compound  system  method  remark  result
SiH2OC(CH3)(CHC(CH3)(O))* on Ru(10-15)  -  rev-vdW-DF2  some starts fell apart, so it may be short-lived  net adsorbate charge (Bader partitioning of the electron density) -0.54 e; ΔWF on adsorption, 1.35 nm² per adsorbate -0.25 eV; highest harmonic vibrational frequency of the adsorbate 3014 1/cm
thiophene adsorbed on Mo(110), with half a layer of O in threefold hollows (2×1)  coverage 0.89 per nm², intact  r²SCAN+rVV10  -  Bader net charge on the adsorbed molecule or its fragments 0.12 e; change in work function on adsorption (ΔΦ) -0.78 eV